First-principles data

- BaCa$_2$Bi$_2$ [P$\bar{3}$m1, no. 164]: DFT (LDA) average volume per atom 38.1 Å³/atom